Compound  Space group  System  Functional  Remark  E_surf [J/m^2]
hexagonal Lu5Si3C  No. 193  (0001) facet  DFT-r2SCAN  -  1.3
monoclinic Ti2RuIr2GeSi  No. 9  (1 0 0) facet  DFT-r2SCAN  may be polar  2.2
rhombohedral LaAg3AlTa3O12  No. 167  (10-14) facet  DFT-r2SCAN  may be polar  1.4
triclinic ytterbium hafnium oxide Yb2Hf3O8  No. 2  (0 2 -1) facet  DFT-r2SCAN  perhaps lowered by a distortion  1.2
monoclinic Ga6Ge2BiAs3  No. 8  (0 1 0) facet  DFT-r2SCAN  -  0.5
orthorhombic aluminum tungsten oxide Al2WO6  No. 62  (0 0 1) facet  DFT-r2SCAN  -  1.3
R-Nb2O5  -  (0 0 1) facet  DFT-r2SCAN  -  0.6
Li2Rh3Sn  P-3m1  (0001) surface  r2SCAN+rVV10  -  1.9
monoclinic HfZrN2IBr  No. 6  (0 0 1) facet  DFT-r2SCAN  -  0.0
orthorhombic lanthanum yttrium hafnium nitride LaY3Hf3N8  No. 36  (1 3 0) facet  DFT-r2SCAN  -  1.3
orthorhombic actinium tin germanide AcSnGe  No. 63  (1 1 1) facet, a different cut  DFT-r2SCAN  -  0.7
AlB2-type BeB2  -  (0001) facet  r2SCAN+rVV10  perhaps lowered by a distortion  1.6
hexagonal iridium tin antimonide Ir2SnSb  No. 187  (10-10) facet  DFT-r2SCAN  -  1.2
monoclinic BeGe20Si10N40  No. 6  (1 0 0) facet  DFT-r2SCAN  -  1.9
tetragonal potassium lithium zinc sulfide K2Li2Zn3S5  No. 82  (1 0 3) facet  DFT-r2SCAN  -  0.4
corundum-type Mg4Nb2O9  -  (0001) facet  DFT-r2SCAN  -  1.2
hexagonal titanium tin carbide Ti4SnC3  No. 194  (0001) facet  DFT-r2SCAN  -  2.0
Mo3Sn  P4/nmm  (001) surface  DFT-r2SCAN  -  0.4
Ca3B2N4  I213  (100) surface  DFT-r2SCAN  -  1.1
hexagonal Zr3Os3SiP2  No. 189  (11-21) facet  DFT-PBEsol  -  2.1
cubic barium strontium oxide BaSr3O4  No. 221  (3 1 0) facet  r2SCAN+rVV10  -  0.8
Ti6In2Al2N3  R-3m  (0001) surface  DFT-r2SCAN  -  0.7
triclinic Rh5Bi8 intermetallic  No. 2  (1 0 -1) facet  r2SCAN+rVV10  -  0.7
GaAl3Te6  P1  (-331) surface  r2SCAN+rVV10  -  0.5